Task: estimate the r2SCAN+SOC result for triclinic Ba2As2TeO9 (P-1).
Answer: valence-band spin splitting 0.00 meV, valence-band spin-splitting coefficient α 0.00 eV Å, spin splitting Δ_CB 0.00 meV and coefficient α of the linear-in-k spin splitting in the conduction band 0.00 eV Å

Q: What does r2SCAN+SOC give for monoclinic Bi3AlSb2O11 (Pc)?
A: The valence-band spin splitting is 0.00 meV, the spin splitting Δ_CB is 52 meV and the coefficient α of the linear-in-k spin splitting in the conduction band is 0.33 eV Å.

Q: What does r2SCAN+SOC give for KTl2Sn2Br7 (Imm2)?
A: The valence-band spin splitting is 28 meV and the spin splitting Δ_CB is 110 meV.

Q: What does r2SCAN+SOC give for PbCdI4 (C2/m)?
A: The valence-band spin splitting is 0.00 meV, the valence-band spin-splitting coefficient α is 0.00 eV Å, the spin splitting Δ_CB is 0.00 meV and the coefficient α of the linear-in-k spin splitting in the conduction band is 0.00 eV Å.

Q: What does r2SCAN+SOC give for BaGe4O9 (P321)?
A: The valence-band spin splitting is 0.00 meV and the spin splitting Δ_CB is 0.00 meV.

Task: estimate the r2SCAN+SOC result for KBaNbS4 (Pnma).
Answer: valence-band spin splitting 0.00 meV, valence-band spin-splitting coefficient α 0.00 eV Å, spin splitting Δ_CB 0.00 meV and coefficient α of the linear-in-k spin splitting in the conduction band 0.00 eV Å

Q: What does r2SCAN+SOC give for triclinic RbSeBr3 (P1)?
A: The valence-band spin splitting is 8 meV, the valence-band spin-splitting coefficient α is 0.08 eV Å and the spin splitting Δ_CB is 78 meV.

Task: estimate the r2SCAN+SOC result for rhombohedral RaGa2Sb2O7 (R32).
Answer: valence-band spin splitting 3 meV, valence-band spin-splitting coefficient α 0.07 eV Å and spin splitting Δ_CB 10 meV

Task: estimate the r2SCAN+SOC result for monoclinic C10H7FN2O2 (P21).
Answer: valence-band spin splitting 0.00 meV and spin splitting Δ_CB 0.00 meV

Task: estimate the r2SCAN+SOC result for trigonal La2SiBr2 (P-3m1).
Answer: valence-band spin splitting 0.00 meV, valence-band spin-splitting coefficient α 0.00 eV Å, spin splitting Δ_CB 0.00 meV and coefficient α of the linear-in-k spin splitting in the conduction band 0.00 eV Å

Task: estimate the r2SCAN+SOC result for monoclinic PtSeS (C2/m).
Answer: valence-band spin splitting 0.00 meV, valence-band spin-splitting coefficient α 0.00 eV Å, spin splitting Δ_CB 0.00 meV and coefficient α of the linear-in-k spin splitting in the conduction band 0.00 eV Å

Q: What does r2SCAN+SOC give for monoclinic Sr2BiCuO6 (C2/m)?
A: The valence-band spin splitting is 0.00 meV, the valence-band spin-splitting coefficient α is 0.00 eV Å, the spin splitting Δ_CB is 0.00 meV and the coefficient α of the linear-in-k spin splitting in the conduction band is 0.00 eV Å.